Task: estimate the r2SCAN result for orthorhombic TbBS3 (space group Pna21) (at 300 K).
Answer: wavenumber below which modes carry 50% of the heat in a polycrystal with 100 nm grains 46 1/cm and wavenumber below which modes carry 90% of the heat in a polycrystal with 100 nm grains 100 1/cm

Q: What does r²SCAN+U give for tetragonal InSnMoO6 (space group P42nm) (at 300 K)?
A: The lattice thermal conductivity along the a axis is 16 W/mK, the κ_L along b is 16 W/mK and the κ_L along c is 18 W/mK.